| Crystal | Space group | System | Method | Mean distance from Si to 3 O neighbours (for the defect's Si) [Å] | Bond length N-O (at the defect) [Å] |
|---|---|---|---|---|---|
| HfO2 | Pca21 | N–Si defect pair (N_O–Si_Hf), charge +1, at a 3-fold site of O, C1 symmetry | PBEsol at r2SCAN's lattice | 1.693 | 1.523 |